Crystal	Symmetry	Theory	Remark	ΔE$_f$ [eV/atom]	lab value
Zn2Cd3S3Se2	R3m	AM05	doubtful: it includes the strain energy of another functional's geometry	-0.58	-
La$_5$LuBi$_2$O$_6$	Cm	PBEsol	-	-2.77	-
Cu2CdSiS2Te2	Fmm2	PBEsol	-	-0.29	-
Pd4Pt2Ge3	Amm2	HSE06	-	-0.70	-
La$_2$O	P4/mmm	r2SCAN	-	-2.01	-
AlB$_3$P$_2$As$_2$	Cmm2	r2SCAN	-	-0.14	-
MnFe2Co	R-3m	r2SCAN	-	0.09	-
NaGaTe2	I4/mcm	PET-OMAD-S (machine-learned potential)	-	-0.56	-
CdZn$_6$S$_7$	R3m	r2SCAN+rVV10+SOC	doubtful: it includes the strain energy of another functional's geometry	-0.99	-
Ir$_3$NiSi$_2$	P$\bar{4}$m2	r2SCAN+rVV10	-	-0.53	-
InAlSn$_2$	P4/mmm	r2SCAN-L	-	0.19	-
SrCa3Ag6Al2	R3m	HSE06	-	-0.26	-
CdGa$_4$Bi$_4$Te	R3m	PBEsol	-	-0.02	-
Ni$_3$CuAl$_4$	P4/mmm	PBEsol	-	-0.57	-
chalcopyrite CuTlTe$_2$	-	PBEsol	-	-0.07	CuTlTe2 (phase not stated): formation enthalpy = -72.6 kJ/mol, or -0.188 eV/atom (298 K, EMF)
ScZr$_2$HgN	P4/mmm	HSE06	-	-1.03	-